First-principles data

orthorhombic NOP [#24], neutral O self-interstitial (O_i), 48-site supercell, all Δμ = 0 relative to the elemental phases by r2SCAN+rVV10 → formation energy 1.32 eV
K2IrBr6 [Fm-3m], neutral Ir vacancy, 36-atom cell, from the pure elements by r2SCAN+SOC (remark: doubtful: it includes the strain energy of another functional's geometry) → formation energy 4.99 eV